PBE gives Li2BiSbO6 in R3, No. 146 a calculated band gap of 1.19 eV. GW (G0W0@PBEsol) predicts that In2AlPAs2 in Cm, No. 8 (under an applied pressure of 2 GPa) has a calculated band gap of 1.21 eV. TPSS predicts that Ru2Co in C2/c, No. 15 (lattice parameters set to Ru2Rh values) has a calculated band gap of 0.00 eV. LAK gives ZrGe in Fm-3m a calculated band gap of 0.00 eV. Experiment gives ZrGe (Pnma) a band gap of 0 eV (metallic, no gap).